Q: What does HSE06 ΔSCF on r2SCAN geometries give for an O atom (neighbours Ga at 1.81 Å (which has 4 O), In at 2.06 Å (5 O), In at 2.14 Å (5 O); 2.72 Å from the defect) at interstitial H (charge -1; as H on metal; nearest metals In at 1.8 Å, In at 2.0 Å, Ga at 3.0 Å, Ga at 3.0 Å and In at 3.1 Å) in amorphous-phase InGaZnO₄ (remark: not checked against measurements; a learned potential made the glass; usually not the lowest form at this charge; includes a lasting rearrangement of the glass; without the cell's charged background, about 0.2 eV higher per unit of positive charge)?
A: The E_B(O 1s) − ⟨E_B(O 1s, defect-free film)⟩ is -0.39 eV.

Task: estimate the HSE06 ΔSCF on r2SCAN+rVV10 geometries result for an O atom (in HHfI2O; bonded to H and Hf; accepting an H bond from O) of the adsorbed product of the step O-HfI3* + H2O → O-HfI2(OH)* + HI (earlier: HfI4 binds at O-H and loses I as HI) on α-cristobalite SiO2(101) with 4.9 single silanols per nm² (coverage 0.61 per nm²) (remark: not checked against measurements; the product may have lower forms).
Answer: XPS chemical shift of O 1s vs. O bonded to 2 H in H₂O(g) -2.05 eV

Task: estimate the PBEsol ΔSCF on r2SCAN geometries result for the vacancy-C pair (Va_O–C_O) in m-hafnium oxide (charge -2, on the O site with 4 Hf at 2.14 to 2.25 Å, atom: O with 3 Hf at 1.99 to 2.16 Å, 2.6 Å from the defect) (remark: such values missed their lab check).
Answer: O 1s XPS chemical shift vs. the equivalent site in the defect-free crystal -0.76 eV and O 1s XPS chemical shift vs. the mean of all oxygen sites in the defect-free crystal -0.99 eV

Task: estimate the r2SCAN ΔSCF on HSE06 geometries result for an O atom (bonded to 2 Si at 1.61 to 1.64 Å with an angle of 149°; 2.0 Å from the defect's centre; 0.3 Å into the amorphous SiO2 from the interface) at a regular Si-Si bond with added 2 H (charge 0; 1.3 Å into the Si from the interface) in a stack of nitrided SiO₂ film on the Si(001) substrate (remark: atoms' shifts narrowly missed their lab check; one small model of the interface).
Answer: O 1s BE shift (reference: mean peak position inside the amorphous SiO₂, defect absent) -0.62 eV

Task: estimate the PBEsol ΔSCF on r2SCAN geometries result for a vacancy of O next to a vacancy of Si in ZrSiO4 in I41/amd (charge -2, atom: O with 2 Zr at 1.92 to 2.02 Å, 1.7 Å from the defect) (remark: such values missed their lab check).
Answer: ΔBE(O 1s) vs. defect-free bulk -2.68 eV